We ran harmonic transition-state theory on optB88-vdW//rev-vdW-DF2 on the reaction Ru(cymene)(chd)* → Ru(cymene)* + chd* on Ru(0001) precovered with 5.7 NH per nm² (1.59 nm² cell, chd: 1,3-cyclohexadiene, cymene: p-cymene) (remark: the same calculation in rev-vdW-DF2 missed its lab check on clean surfaces' barriers; the barrier may be too high, as the path starts above the reactants' lowest state; may be too fast, as any rise to the separated fragments isn't counted) and found that its 200 °C forward rate constant, log10(k/s⁻¹) is -13.5, its 300 °C forward rate constant, log10(k/s⁻¹) is -9.0, its 400 °C forward rate constant, log10(k/s⁻¹) is -5.8 and its log₁₀ of the reaction probability per gas-surface collision at 300 °C, without blocking by the layer is -15.2. When CH₂C* dissociation to CHC* + H* at the (100) surface of rhodium is calculated with harmonic transition-state theory on rev-vdW-DF2 (remark: this method missed its lab check on barriers), the 200 °C forward rate constant, log10(k/s⁻¹) is 9.2, the 300 °C forward rate constant, log10(k/s⁻¹) is 9.9, the 400 °C forward rate constant, log10(k/s⁻¹) is 10.4 and the log10 of the site-normalized backward rate constant in s⁻¹ at unit coverages, 300 °C is 7.2. When IrO* → Ir* + O* on Ir(100) is calculated with harmonic transition-state theory on rev-vdW-DF2 (remark: this method missed its lab check on barriers; a much lower path may exist), the 200 °C forward rate constant, log10(k/s⁻¹) is -4.9, the 300 °C forward rate constant, log10(k/s⁻¹) is -1.8, the 400 °C forward rate constant, log10(k/s⁻¹) is 0.4 and the log10 of the site-normalized backward rate constant in s⁻¹ at unit coverages, 300 °C is 6.3. When *AlH₂Cl → *AlH₂ + *Cl on Ni₂Al₃(101̄1) (Al-terminated) is calculated with harmonic transition-state theory on rev-vdW-DF2 (remark: this method missed its lab check on barriers), the 200 °C forward rate constant, log10(k/s⁻¹) is 10.3, the 300 °C forward rate constant, log10(k/s⁻¹) is 10.7, the 400 °C forward rate constant, log10(k/s⁻¹) is 11.0, the log10 of the site-normalized backward rate constant in s⁻¹ at unit coverages, 300 °C is 9.6 and the log10 of the probability of reaction per surface impingement from the gas at 300 °C is 0.0. We ran harmonic transition-state theory on rev-vdW-DF2 on the reaction iPr-dad* → CH3CH(CH3)NCHCHNC(CH3)CH3* + H* on Ni/Si-terminated NiSi(010) (axes b < a < c) (iPr-dad: 1,4-diisopropyl-1,4-diazabutadiene) (remark: this method missed its lab check on barriers) and found that its 200 °C forward rate constant, log10(k/s⁻¹) is 5.9, its 300 °C forward rate constant, log10(k/s⁻¹) is 7.1, its 400 °C forward rate constant, log10(k/s⁻¹) is 7.9, its log10 of the site-normalized backward rate constant in s⁻¹ at unit coverages, 300 °C is 4.9 and its log10 of the probability of reaction per surface impingement from the gas at 300 °C is 0.0. When Cl–H bond cleavage in HCl* on Si-terminated Mo₃Si(110) precovered to 11.8 N per nm² (slab area 1.35 × 10⁻¹⁴ cm² per cell) is calculated with harmonic transition-state theory on rev-vdW-DF2 (remark: this method missed its lab check on clean surfaces' barriers; the surface itself rearranges; the layer rearranges into a lower form than its reference; an adsorbed state may be short-lived; the layer has a lower arrangement that the search missed; counts from the reactant's rearranged layer; the top may be too high, as its layer is in a higher form than the reactant's; may include a further rebuilding of the surface; the barrier may be far too high, as the top wasn't joined to the reactant; no saddle, as the path falls straight to the products), the 200 °C forward rate constant, log10(k/s⁻¹) is 7.7, the 300 °C forward rate constant, log10(k/s⁻¹) is 8.5 and the 400 °C forward rate constant, log10(k/s⁻¹) is 9.1. When CH₃OH* → CH₂OH* + H* on Mo(110) precovered with 2.9 (CH₃)₃CN/nm² (slab area 1.75 × 10⁻¹⁴ cm² per cell) is calculated with harmonic transition-state theory on r2SCAN+rVV10//rev-vdW-DF2 (remark: the same calculation in rev-vdW-DF2 missed its lab check on clean surfaces' barriers), the 200 °C forward rate constant, log10(k/s⁻¹) is 4.5, the 300 °C forward rate constant, log10(k/s⁻¹) is 5.9, the 400 °C forward rate constant, log10(k/s⁻¹) is 6.8, the log10 of the site-normalized backward rate constant in s⁻¹ at unit coverages, 300 °C is -2.1 and the log₁₀ of the reaction probability per gas-surface collision at 300 °C, without blocking by the layer is -6.0. We ran harmonic transition-state theory on r2SCAN+rVV10//rev-vdW-DF2 on the reaction CH₃NH* → CH₃* + NH* on Al-terminated D0₂₃-ZrAl₃(110) (remark: the same calculation in rev-vdW-DF2 missed its lab check on barriers) and found that its 200 °C forward rate constant, log10(k/s⁻¹) is -9.2, its 300 °C forward rate constant, log10(k/s⁻¹) is -5.1, its 400 °C forward rate constant, log10(k/s⁻¹) is -2.3 and its log10 of the site-normalized backward rate constant in s⁻¹ at unit coverages, 300 °C is -8.6. When CH* → C* + H* on Si/Ti-terminated Ti₅Si₃(0001) is calculated with harmonic transition-state theory on optB88-vdW//rev-vdW-DF2 (remark: the same calculation in rev-vdW-DF2 missed its lab check on barriers; the program warned about an electronic state), the 200 °C forward rate constant, log10(k/s⁻¹) is 4.0, the 300 °C forward rate constant, log10(k/s⁻¹) is 5.5 and the 400 °C forward rate constant, log10(k/s⁻¹) is 6.6. When the loss of one H atom from adsorbed CCH₂NH₂ to the Co/Si-terminated CoSi₂(110) surface, leaving CCHNH₂* and H* is calculated with harmonic transition-state theory on optB88-vdW//rev-vdW-DF2 (remark: the same calculation in rev-vdW-DF2 missed its lab check on barriers), the 200 °C forward rate constant, log10(k/s⁻¹) is 4.6, the 300 °C forward rate constant, log10(k/s⁻¹) is 6.2, the 400 °C forward rate constant, log10(k/s⁻¹) is 7.4 and the log10 of the site-normalized backward rate constant in s⁻¹ at unit coverages, 300 °C is 4.8. We ran harmonic transition-state theory on RPBE//rev-vdW-DF2 on the reaction SiFI2* → SiFI* + I* on Si/Ti-terminated C54-TiSi2(131) (axes a < b < c) and found that its 200 °C forward rate constant, log10(k/s⁻¹) is 11.9, its 300 °C forward rate constant, log10(k/s⁻¹) is 12.0, its 400 °C forward rate constant, log10(k/s⁻¹) is 12.1 and its log10 of the site-normalized backward rate constant in s⁻¹ at unit coverages, 300 °C is 5.6. We ran harmonic transition-state theory on optB88-vdW//rev-vdW-DF2 on the CH₃CCHC(CH₂)O* → CH₃CCHCCH₂* + O* step on the (101) face of Al/Cu-terminated θ-CuAl₂ (remark: the same calculation in rev-vdW-DF2 missed its lab check on barriers) and found that its 200 °C forward rate constant, log10(k/s⁻¹) is 10.0, its 300 °C forward rate constant, log10(k/s⁻¹) is 10.6, its 400 °C forward rate constant, log10(k/s⁻¹) is 11.0 and its log10 of the site-normalized backward rate constant in s⁻¹ at unit coverages, 300 °C is 0.6. We ran harmonic transition-state theory on r2SCAN+rVV10//rev-vdW-DF2 on SiH₃CH₃(a) → SiH₂CH₃(a) + H(a) on Si-terminated t-WSi₂(112) predosed to a coverage of 6.4 Br atoms/nm² (slab area 1.24 × 10⁻¹⁴ cm² per cell) (remark: the same calculation in rev-vdW-DF2 missed its lab check on clean surfaces' barriers; the surface itself rearranges; the layer has a lower arrangement that the search missed) and found that its 200 °C forward rate constant, log10(k/s⁻¹) is 2.5, its 300 °C forward rate constant, log10(k/s⁻¹) is 3.8 and its 400 °C forward rate constant, log10(k/s⁻¹) is 4.7. We ran harmonic transition-state theory on rev-vdW-DF2 on RhCl(CO)₂* ⟶ Rh(CO)₂* + Cl* on a 12.6 nm⁻² H-precovered, Si-terminated RhSi(011) surface (MnP type, b < a < c) (slab area 1.58 × 10⁻¹⁴ cm² per cell) (remark: this method missed its lab check on clean surfaces' barriers; the layer rearranges into a higher form than its reference, and a lower one may exist; it may split as it lands; may be too fast, as any rise to the separated fragments isn't counted) and found that its 200 °C forward rate constant, log10(k/s⁻¹) is 8.7, its 300 °C forward rate constant, log10(k/s⁻¹) is 9.4 and its 400 °C forward rate constant, log10(k/s⁻¹) is 9.8. We ran harmonic transition-state theory on optB88-vdW//rev-vdW-DF2 on HCO(ads) → CO(ads) + H(ads) on HfSi(210) (Si termination, b < c < a setting) (remark: the same calculation in rev-vdW-DF2 missed its lab check on barriers) and found that its 200 °C forward rate constant, log10(k/s⁻¹) is 7.4, its 300 °C forward rate constant, log10(k/s⁻¹) is 8.5, its 400 °C forward rate constant, log10(k/s⁻¹) is 9.3 and its log10 of the site-normalized backward rate constant in s⁻¹ at unit coverages, 300 °C is 9.3. We ran harmonic transition-state theory on rev-vdW-DF2 on the cleavage of adsorbed SiCl₄ to adsorbed SiCl₃ plus adsorbed Cl on Ni-terminated δ-Ni₂Si(100) (b < a < c) precovered to 22.9 Ni per nm² (slab area 1.05 × 10⁻¹⁴ cm² per cell) (remark: this method missed its lab check on clean surfaces' barriers; the saddle is mainly another motion than the bond's breaking; may be too fast, as any rise to the separated fragments isn't counted; further bonds break past the saddle) and found that its 200 °C forward rate constant, log10(k/s⁻¹) is 11.6, its 300 °C forward rate constant, log10(k/s⁻¹) is 11.7, its 400 °C forward rate constant, log10(k/s⁻¹) is 11.8 and its log10 of the probability of reaction per surface impingement from the gas at 300 °C is 0.0. When the reaction Hf(N(CH3)2)3(NH)* → Hf(HN(CH3)2)(N(CH3)2)2N* on Hf/N-terminated HfN(100) is calculated with harmonic transition-state theory on optB88-vdW//rev-vdW-DF2 (remark: the same calculation in rev-vdW-DF2 missed its lab check on barriers), the 200 °C forward rate constant, log10(k/s⁻¹) is -6.5, the 300 °C forward rate constant, log10(k/s⁻¹) is -3.3, the 400 °C forward rate constant, log10(k/s⁻¹) is -1.1 and the log₁₀ of the backward rate constant kb (s⁻¹) at 300 °C is 5.2. When the elementary step Al(CH₃)Cl₂* + * → AlCl₂* + CH₃* on Co(0001) is calculated with harmonic transition-state theory on RPBE//rev-vdW-DF2 (remark: a bond is so stretched that an adsorbate may be little more than its pieces; the barrier may be far too high, as the path may not begin at the reactant's lowest pose; no saddle, as the path falls straight to the products), the 200 °C forward rate constant, log10(k/s⁻¹) is 8.3, the 300 °C forward rate constant, log10(k/s⁻¹) is 8.9 and the 400 °C forward rate constant, log10(k/s⁻¹) is 9.3. We ran harmonic transition-state theory on r2SCAN+rVV10//rev-vdW-DF2 on the loss of one H atom from adsorbed CH₂C(C)CC to the Al/Ru-terminated RuAl(110) surface, leaving CHC(C)CC* and H* (remark: the same calculation in rev-vdW-DF2 missed its lab check on barriers; the slab's lower magnetic state isn't used) and found that its 200 °C forward rate constant, log10(k/s⁻¹) is 3.2, its 300 °C forward rate constant, log10(k/s⁻¹) is 4.9, its 400 °C forward rate constant, log10(k/s⁻¹) is 6.1 and its log10 of the site-normalized backward rate constant in s⁻¹ at unit coverages, 300 °C is 8.5. When the reaction Al(hfac)(CH₃)₂* → Al(CH₃)₂* + hfac* on Cu(111) (hfac: hexafluoroacetylacetonate) is calculated with harmonic transition-state theory on r2SCAN+rVV10//rev-vdW-DF2 (remark: the same calculation in rev-vdW-DF2 missed its lab check on barriers; only an estimate, as no saddle converged), the 200 °C forward rate constant, log10(k/s⁻¹) is 2.6, the 300 °C forward rate constant, log10(k/s⁻¹) is 4.3, the 400 °C forward rate constant, log10(k/s⁻¹) is 5.5, the log10 of the site-normalized backward rate constant in s⁻¹ at unit coverages, 300 °C is 11.0 and the log10 of the probability of reaction per surface impingement from the gas at 300 °C is -6.3. When the transfer of one phosphorus atom from adsorbed MoP(PF₃)₃ to the Mo/N-terminated β-Mo₂N(001) surface to leave adsorbed Mo(PF₃)₃ is calculated with harmonic transition-state theory on r2SCAN+rVV10//rev-vdW-DF2 (remark: the same calculation in rev-vdW-DF2 missed its lab check on barriers; the program warned about an electronic state; no saddle was found on the path), the 200 °C forward rate constant, log10(k/s⁻¹) is 10.6, the 300 °C forward rate constant, log10(k/s⁻¹) is 10.9, the 400 °C forward rate constant, log10(k/s⁻¹) is 11.2 and the log10 of the site-normalized backward rate constant in s⁻¹ at unit coverages, 300 °C is 11.7. We ran harmonic transition-state theory on rev-vdW-DF2 on ScI₃* + H* → ScI₂* + HI* over the Al/Sc-terminated (111) face of Al₃Sc at an initial H coverage of 10.3 nm⁻² (slab area 1.16 × 10⁻¹⁴ cm² per cell) (remark: this method missed its lab check on clean surfaces' barriers; the path's real top is probably higher; only an estimate, as no saddle converged; may be too fast, as any rise to the separated fragments isn't counted) and found that its log10 of the site-normalized forward rate constant in s⁻¹ at unit coverages, 200 °C is -11.0, its log10 of the site-normalized forward rate constant in s⁻¹ at unit coverages, 300 °C is -6.5 and its log10 of the site-normalized forward rate constant in s⁻¹ at unit coverages, 400 °C is -3.3. When *CHNH → *CNH + *H on NiAl(100) (Al-terminated) is calculated with harmonic transition-state theory on rev-vdW-DF2 (remark: this method missed its lab check on barriers), the 200 °C forward rate constant, log10(k/s⁻¹) is -3.7, the 300 °C forward rate constant, log10(k/s⁻¹) is -0.7, the 400 °C forward rate constant, log10(k/s⁻¹) is 1.4 and the log10 of the site-normalized backward rate constant in s⁻¹ at unit coverages, 300 °C is 2.5. We ran harmonic transition-state theory on RPBE//rev-vdW-DF2 on the elementary step HI* → H* + I* on the Si-terminated TaSi₂(101̄2) surface bearing 7.9 pre-adsorbed Si per nm² (slab area 1.53 × 10⁻¹⁴ cm² per cell) (remark: the reactant is unbound in this method, so this means little) and found that its 200 °C forward rate constant, log10(k/s⁻¹) is 10.9, its 300 °C forward rate constant, log10(k/s⁻¹) is 11.0 and its 400 °C forward rate constant, log10(k/s⁻¹) is 11.1. When Si₃H₈* + Cl* → SiH₃SiH₂SiH₂* + HCl* over the Co/Si-terminated (100) face of CoSi at an initial Cl coverage of 8.5 nm⁻² (slab area 1.17 × 10⁻¹⁴ cm² per cell) is calculated with harmonic transition-state theory on r2SCAN+rVV10//rev-vdW-DF2 (remark: the same calculation in rev-vdW-DF2 missed its lab check on clean surfaces' barriers; the surface itself rearranges; it may split as it lands; the layer rearranges into a higher form than its reference, and a lower one may exist; the barrier may be too high, as the path starts above the reactants' lowest state; the slab's lower magnetic state isn't used), the log10 of the site-normalized forward rate constant in s⁻¹ at unit coverages, 200 °C is -9.9, the log10 of the site-normalized forward rate constant in s⁻¹ at unit coverages, 300 °C is -6.3 and the log10 of the site-normalized forward rate constant in s⁻¹ at unit coverages, 400 °C is -3.7.